First-principles data

crystal, symmetry, system, theory, remark, result
(001) Nb1 Pt2 surface, #71, film thickness 8.5 Å, PBE, -, γ_surf 2.2 J m-2
Al2 Ga2 N3 Sb1, #6, "neutral Ga-site vacancy (next to 1 N), 32-atom host supercell", PBEsol, -, DOS within ~0.4 eV of E_F 0.193 states/eV per atom
B6 Pt1 Rh5, #155, "neutral B self-interstitial, 24-atom supercell, elemental reference states", r2SCAN, doubtful: it includes the strain energy of another functional's geometry, ΔE_f 3.3 eV
Hf1 Nb1 O6 Sr2, #14, -, PBEsol, -, average nearest-neighbor distance around Hf (CN = 6) 2.067 angstrom; average nearest-neighbor distance around Nb (CN = 6) 2.021 angstrom
Ga2AlAsSb2, Imm2, -, HSE06@PBE, -, calculated bandgap 0.8 eV
Ga3AsSb2, Imm2, "(010) surface, 19.3 Å film", PBE, -, electron affinity 4.4 eV
Hf1 S5 Se1 Sn2, #8, "two-dimensional (2D) nanosheet, number of layers: 2", HSE06@PBE, -, electron affinity 5.3 eV
Mo4 S6 Se1 Te1, -, two-dimensional (2D) nanosheet, Stillinger-Weber (force field), -, E_mix (reference: Mo2SeS3 and Mo2TeS3 sheets of the same type) 1.694 meV per atom